Crystal & Theory & Remark & Result \\
\hline
one aluminum atom on free-standing monolayer 1H-WS$_2$ with oxygen in place of one sulfur of the upper face & r2SCAN+rVV10 & not checked against measurements & barrier to pass through the sheet from where it lands (from above) 4.77 eV; barrier to pass through the sheet from where it lands (from below) 4.11 eV \\
one Al atom on free-standing monolayer graphene with a single C vacancy at 6% biaxial stretching & r2SCAN+rVV10 & not checked against measurements; the atom falls into the opening, which then holds it; leaving the opening costs more & barrier to pass through the sheet from where it lands 0.00 eV \\
Na on free-standing pristine 1L 1H-MoS$_2$ under +4% biaxial strain (tensile) & r2SCAN+rVV10 & not checked against measurements & barrier to pass through the sheet from where it lands 5.62 eV \\
single V atom on freestanding 1H-WSe$_2$ monolayer with one Se vacancy in the top Se layer & rev-vdW-DF2 on r2SCAN+rVV10 geometries & not checked against measurements; from below, a trap on the path costs more to leave & barrier to pass through the sheet from where it lands (from above) 2.66 eV; barrier to pass through the sheet from where it lands (from below) 0.28 eV \\
Ir on free-standing pristine 1L 1H-MoS$_2$ under +6% biaxial strain (tensile) & RPBE on r2SCAN+rVV10 geometries & not checked against measurements; a trap on the path costs more to leave & barrier to pass through the sheet from where it lands 1.18 eV \\
one Ti atom on free-standing graphene with a 555-777 divacancy & rev-vdW-DF2 on r2SCAN+rVV10 geometries & not checked against measurements; assumes that the spin changes freely & barrier to pass through the sheet from where it lands 3.65 eV \\
Sn adatom on free-standing graphene with a hexavacancy (one six-membered ring missing) whose 6 rim atoms are replaced by O & r2SCAN+rVV10 & not checked against measurements; the atom falls into the opening, which then holds it; a hop in from further out wasn't calculated & barrier to pass through the sheet from where it lands 0.00 eV \\
one Ti atom on free-standing monolayer 1H-MoS2 with O in place of both S atoms of one column & r2SCAN+rVV10 & not checked against measurements; a trap on the path costs more to leave; assumes that the spin changes freely & barrier to pass through the sheet from where it lands 2.24 eV \\
single Ga atom on freestanding single-vacancy (SV) graphene, one C atom removed & r2SCAN+rVV10 & not checked against measurements; leaving the opening costs more & barrier to pass through the sheet from where it lands 1.45 eV \\
single Cr atom on freestanding 1H-TaS$_2$ monolayer with an S divacancy formed by removing the top and bottom S atoms of one column & RPBE on rev-vdW-DF2 geometries & not checked against measurements & barrier to pass through the sheet from where it lands 2.28 eV \\
single Ca atom on freestanding pristine monolayer 1T-PtS$_2$ & RPBE on r2SCAN+rVV10 geometries & not checked against measurements & barrier to pass through the sheet from where it lands 2.95 eV; barrier to pass through the sheet from its deepest site 3.16 eV \\
one Ca atom on free-standing monolayer 1H-TaS2 with one Ta vacancy & RPBE on rev-vdW-DF2 geometries & not checked against measurements; a trap on the path costs more to leave; leaving the opening costs more & barrier to pass through the sheet from where it lands 0.47 eV \\
single Cs atom on freestanding 1H-WS$_2$ monolayer with an S divacancy formed by removing the top and bottom S atoms of one column & rev-vdW-DF2 on r2SCAN+rVV10 geometries & not checked against measurements & barrier to pass through the sheet from where it lands 10.42 eV \\
single Pt atom on freestanding pristine monolayer 1T-TiS$_2$ & r2SCAN+rVV10 & not checked against measurements & barrier to pass through the sheet from where it lands 1.93 eV \\
one K atom on free-standing monolayer 1H-WSe2 with a vacancy of one W and three of its Se neighbours (cut from the upper face) & r2SCAN+rVV10 & not checked against measurements & barrier to pass through the sheet from where it lands (from above) 2.54 eV; barrier to pass through the sheet from where it lands (from below) 2.50 eV \\
Ir on free-standing pristine 1L 1H-WSe$_2$ under +2% biaxial strain (tensile) & rev-vdW-DF2 on r2SCAN+rVV10 geometries & not checked against measurements; may not be converged; a trap on the path costs more to leave & barrier to pass through the sheet from where it lands 0.53 eV \\
one Mo atom on free-standing monolayer h-BN with a single B vacancy & RPBE on r2SCAN+rVV10 geometries & not checked against measurements; leaving the opening costs more & barrier to pass through the sheet from where it lands 2.12 eV \\
one iridium atom on an unsupported 1H-WS$_2$ monolayer with two neighbouring columns of sulfur removed & r2SCAN+rVV10 & not checked against measurements; leaving the opening costs more & barrier to pass through the sheet from where it lands 1.12 eV \\
single Rh atom on S-deficient freestanding monolayer 1T-ZrS$_2$, with a closest pair of S atoms removed from the top and bottom surfaces & rev-vdW-DF2 on r2SCAN+rVV10 geometries & not checked against measurements; the empty opening is metastable; leaving the opening costs more & barrier to pass through the sheet from where it lands 1.03 eV \\
single cobalt atom on free-standing graphene with a V6 hexavacancy (one ring) & r2SCAN+rVV10 & not checked against measurements; the atom falls into the opening, which then holds it; leaving the opening costs more & barrier to pass through the sheet from where it lands 0.00 eV \\
single Mg atom on freestanding 1H-TaS$_2$ monolayer with one S vacancy in the top S layer & r2SCAN+rVV10 on rev-vdW-DF2 geometries & not checked against measurements; noisy, as this method makes the sheet falsely magnetic & barrier to pass through the sheet from where it lands (from above) 2.63 eV; barrier to pass through the sheet from where it lands (from below) 2.42 eV \\
Mo on free-standing pristine 1L 1H-WSe$_2$ under +4% biaxial strain (tensile) & r2SCAN+rVV10 & not checked against measurements; may not be converged; a trap on the path costs more to leave; assumes that the spin changes freely & barrier to pass through the sheet from where it lands 0.28 eV \\
single Pd atom on freestanding single-vacancy (SV) graphene, one C atom removed & HSE06+rVV10 on r2SCAN+rVV10 geometries & not checked against measurements; leaving the opening costs more & barrier to pass through the sheet from where it lands 3.46 eV \\
one Hf atom on free-standing monolayer InSe with one Se vacancy in the upper face & HSE06+rVV10 on r2SCAN+rVV10 geometries & not checked against measurements; may not be converged; the atom pulls one of the sheet's from its place; a trap on the path costs more to leave; the highest hop lies on one face, not in the crossing & barrier to pass through the sheet from where it lands (from above) 0.48 eV; barrier to pass through the sheet from where it lands (from below) 0.75 eV \\